Compound; Symmetry; System; Method; Remark; Maximum zone-center phonon frequency (no LO-TO splitting) [cm-1]
RbTlCuAuI4; C2; -1% uniaxial strain along [100]; HSE06 hybrid DFT; without LO-TO splitting; 241
Sn3S5Te; #156; on the lattice of Zr3S5Te; r²SCAN+rVV10; without LO-TO splitting; 346
Hf2TiN3; #71; -; PET-OMAD-S (machine-learned potential); without LO-TO splitting; 591
Ag2In; #63; +0.75% biaxial strain in the (001) plane; DFT (PBEsol); "doubtful: the k-mesh, or the interpolation on it, may be too coarse; without LO-TO splitting"; 167